Computed values

According to r2SCAN+rVV10, Y2SbP in R-3m has an ω_p of 2.44 eV, an RMS Fermi velocity of 6.90 ×10⁵ m/s, an interconnect figure of merit ρλ of 57.9 ×10⁻¹⁶ Ω m², a plasma frequency along the direction where it is lowest of 2.23 eV, a maximum plasma energy ħω_p of 2.53 eV and a figure of merit ρλ along the optimal transport axis of 54.5 ×10⁻¹⁶ Ω m². At the r2SCAN+U level, BaMg30NiO32 in P4/mmm shows a d_NN(Mg–O) of 1.89 Å, a d_NN(Ni–O) of 1.90 Å and a d_NN(Ba–O) of 2.37 Å. According to DFT (r2SCAN), Y₂RuPt₃Si₄ in P4̄m2 has an average imaginary part of the interband relative permittivity (800–2500 nm) of 28. At the DFT (r2SCAN) level, Sc₇Ni₃ in P6₃mc shows a number of electrons in occupied 3d states per Sc atom of 1.9, a DOS-weighted average of E − E_F over occupied Sc 3d states of -1.43 eV, a number of electrons in occupied 3d states per Ni atom of 8.9 and a DOS-weighted average of E − E_F over occupied Ni 3d states of -2.26 eV. At the DFT (r2SCAN) level, Chevrel-phase HgMo₆S₈ shows a Bader volume averaged over Hg sites of 23.4 Å3, a Bader volume averaged over Mo sites of 13.2 Å3 and a Bader volume averaged over S sites of 22.2 Å3. According to DFT (r2SCAN), Ba₂CoCuN in P4/mmm has a CIELAB lightness of 71, a colour parameter a* of -2, a CIELAB b* of 0.00 and a C*_ab of 2. At the DFT (r2SCAN) level, VRu2Zn in Cmcm shows an atomic volume of 13.2 Å3/atom. At the DFT (r2SCAN) level, Ca6Si2N in Fm-3m shows a Bader volume averaged over Ca sites of 15.8 Å3, a Bader volume averaged over Si sites of 50.7 Å3 and a Bader volume averaged over N sites of 17.4 Å3. At the hybrid DFT (HSE06) level, Cs₃Ag₂UBr₉ in P3̄m1 shows a maximum absolute local magnetic moment on U (atomic-sphere integration) of 1.94 Bohr magnetons. At the DFT (r2SCAN) level, CsNa₂LiH₄ in Cmcm shows a magnitude of C_Q(Na) of 0.231 MHz, a max. NQR freq. (Na) of 0.118 MHz, a principal EFG component V_zz at the Li site of 0.165 ×10²¹ V/m², an EFG asymmetry parameter η at the Li site of 0.49, a magnitude of C_Q(Li) of 0.160 MHz and a max. NQR freq. (Li) of 0.083 MHz. At the DFT (r2SCAN) level, MoMnP in Pnma shows an orbital-resolved DOS at E_F for Mo 4d (eV⁻¹ per Mo atom) of 0.61, an orbital-resolved DOS at E_F for Mn 3d (eV⁻¹ per Mn atom) of 0.58 and an orbital-resolved DOS at E_F for P 3p (eV⁻¹ per P atom) of 0.068. At the DFT (r2SCAN) level, Zr₂PdGa in P4/mmm shows a reflectivity (450 nm) of 40 %, a reflectivity (550 nm) of 54 %, a reflectivity (633 nm) of 62 % and a reflectivity (650 nm) of 63 %.